First-principles data

At the HSE06 on r2SCAN geometries level, an O atom (bonded to 1 Ga and 3 Zn at 1.82 to 2.16 Å) in a-InGaZnO$_{4}$ (sample 5, generated by quenching, no defect introduced) (remark: such values missed their lab check; a learned potential made the glass) shows a quadrupole coupling C_Q of ¹⁷O of -2.49 MHz.
According to DD-r2SCAN, the P$_{Si}$–v$_{O}$ pair in low quartz (SiO$_{2}$) (total magnetization (μB): 1 for q = 0, 0 for q = -1, metastable minimum for q = -1) (remark: such values missed their lab check) has a relaxation energy (charge 0, from the geometry of charge -1) of 1.45 eV, a Huang Rhys factor (charge 0, from the geometry of charge -1) of 39, an effective phonon energy (charge 0, along the 0/-1 configuration coordinate) of 31 meV, a relaxation energy (charge -1, from the geometry of charge 0) of 1.57 eV, a Huang Rhys factor (charge -1, from the geometry of charge 0) of 38 and an effective phonon energy (charge -1, along the 0/-1 configuration coordinate) of 35 meV.